Calculated properties

formula  case  theory  result
first activated complex in the rupture of the Ge-O bond of the GeO₂ model cluster Ge(OGeH₃)₂(OH)-OGeH₃ by H2O in aqueous medium  3 further explicit waters, in pure water, associative path; at this point: Ge-O forms and 2 H transfers  B3LYP-D4/C-PCM  Ge–O distance to the leaving group 1.813 Å; imaginary frequency magnitude 606 cm^-1; germanium–oxygen separation along the forming bond 1.906 Å; angle between the forming bond and the leaving-group bond 90 degrees
the second intermediate in the aqueous cleavage of the Ge-O bond of GeH(SiH3)2-OH (a cluster model of SiGe) by HF2⁻  3 further explicit waters, etchant at 1 mol/L, associative path; at this point: adduct  B3LYP-D4/C-PCM  Ge–O distance to the leaving group 2.457 Å; Ge–F distance to the incoming group 1.886 Å; ∠(new ligand–central atom–leaving group) 176 degrees